- BaMnWO6 in P312, -1% uniaxial strain along [11-20]: CHGNet 0.3.0 (machine-learned potential) (remark: without LO-TO splitting) maximum zone-center phonon frequency (no LO-TO splitting) 685 cm-1
- Ag2CdSiSeTe3 in Cm, under biaxial strain of -2.4% in the (100) plane: HISS computed Eg 1.59 eV
- MgCd3Te4 in Pmm2: r2SCAN meta-GGA atomic volume 34.9 Å^3/atom
- GaAlSb2 in Pmc21: BLYP electron effective mass m* 0.04 m_e
- AuNi2Zn in I-4m2: optB86b-vdW atomic volume 13.0 Å^3/atom
- molybdenum trisulfide (MoS3) in P4/ncc: rVV10 atomic volume 24.5 Å^3/atom
- CV2 in P-3m1: GGA-PBEsol (remark: without LO-TO splitting) maximum zone-center phonon frequency (no LO-TO splitting) 703 cm-1
- CdZn4S3Te2 in Imm2: GGA-PBEsol transverse wave speed cT in a polycrystalline solid 2.204 km/s, Debye temperature from elastic constants 256.5 K
- Ba2Sr2SbBr5 in Immm: r2SCAN+D3(BJ)-ATM static relative permittivity 8.2
- MgCdSTe in Pmm2, under biaxial strain of -3% in the (001) plane: PBEsol on HSE06 bands + SOC isotropic average of the electron mobility at T = 300 K 327.1 cm2/V·s, directionally averaged electron mobility in the plane of the applied strain at T = 300 K 316.4 cm2/V·s, cross-plane electron mobility (normal to the strained plane, 300 K) 348.5 cm2/V·s, hole mobility at 300 K averaged over x, y and z 34.58 cm2/V·s, mean μp within the strained plane at T = 300 K 46.87 cm2/V·s, μh,⊥ (⊥ to strained plane, T = 300 K) 9.994 cm2/V·s
- Hg2InAlI4 in P1, under biaxial strain of +2.25% in the (001) plane: TASK computed Eg 2.66 eV
- W8Hg in I4/mmm, +1.2% [001] uniaxial strain: HISS atomic volume 16.2 Å^3/atom
- TiNbAl4 in Amm2: GGA-PBEsol K0 126 GPa
- K2ScSbTe3S in Pm, +1.2% [001] uniaxial strain: HSEsol computed minimum direct band gap 1.957 eV
- Zn2ZrTi in P4mm, in the unit cell of Mg2ZrTi: HSE06 hybrid DFT density of states within about 0.2 eV of the Fermi energy 0.501 states/eV per atom, mean Fermi speed 4.755 10⁵ m/s
- V2Mo3 in R-3m: vdW-DF-cx density of states within about 0.2 eV of the Fermi energy 0.613 states/eV per atom